First-principles data

HSE06+D3(BJ) run on AgSr4As (space group P2/m, No. 10), on the lattice of Ba4AgAs finished: lowest optical phonon at the zone centre (negative if imaginary) = 40.33 cm⁻¹